Simulation summary

Ga₃₂In₄N₃₆ doped with cadmium by VASP (HSE06 on PBE+U geometries) -> log10(h⁺ capture coeff.) -6.34 cm³/s, radiative electron trapping coefficient 0.431 10⁻¹³ cm³/s
Na–S in Al30In6N36 by HSE06 multiphonon capture (equal parabolas, linear coupling) plus radiative capture -> log10(h⁺ capture coeff.) -8.61 cm³/s
Hg–S in Al12Ga24N36 by VASP (PBE+U) -> log10(h⁺ capture coeff.) -6.83 cm³/s, radiative electron trapping coefficient 3.63 10⁻¹³ cm³/s
Hg in Al12Ga24N36 by HSE06 multiphonon capture (equal parabolas, linear coupling) plus radiative capture -> log10(h⁺ capture coeff.) -11.2 cm³/s
Al₁Ga₃₅N₃₆ doped with carbon by HSE06 multiphonon capture (equal parabolas, linear coupling) plus radiative capture -> log10(h⁺ capture coeff.) -6.69 cm³/s
Ca in Al15Ga21N36 by HSE06 multiphonon capture (equal parabolas, linear coupling) plus radiative capture -> log10(h⁺ capture coeff.) -6.51 cm³/s
Cd in Al15Ga15In6N36 by HSE06 multiphonon capture (equal parabolas, linear coupling) plus radiative capture -> log10(h⁺ capture coeff.) -6.12 cm³/s
Ga₃₅In₁N₃₆ doped with cadmium by VASP (HSE06 on PBE+U geometries) -> log10(h⁺ capture coeff.) -7.06 cm³/s, radiative electron trapping coefficient 0.514 10⁻¹³ cm³/s
Sr-O defect in GaN by HSE06 multiphonon capture (equal parabolas, linear coupling) plus radiative capture -> log10(h⁺ capture coeff.) -6.27 cm³/s
Cd in Al4Ga32N36 by VASP (HSE06 on PBE+U geometries) -> log10(h⁺ capture coeff.) -8.38 cm³/s, radiative electron trapping coefficient 0.463 10⁻¹³ cm³/s
Ga₃₁In₅N₃₆ doped with calcium by HSE06 multiphonon capture (equal parabolas, linear coupling) plus radiative capture -> log10(h⁺ capture coeff.) -5.27 cm³/s
Ca-S defect in Ga₃₂In₄N₃₆ by HSE06 multiphonon capture (equal parabolas, linear coupling) plus radiative capture -> log10(h⁺ capture coeff.) -6.61 cm³/s
Al₁₀Ga₂₆N₃₆ doped with cadmium by VASP (PBE+U) -> log10(h⁺ capture coeff.) -7.73 cm³/s, radiative electron trapping coefficient 0.503 10⁻¹³ cm³/s
Mg in Al30In6N36 by VASP (PBE+U) -> log10(h⁺ capture coeff.) -5.67 cm³/s, emitted photon energy hν 2.78 eV, radiative electron trapping coefficient 0.364 10⁻¹³ cm³/s
Sr–O in Al18Ga18N36 by HSE06 multiphonon capture (equal parabolas, linear coupling) plus radiative capture -> log10(h⁺ capture coeff.) -7.12 cm³/s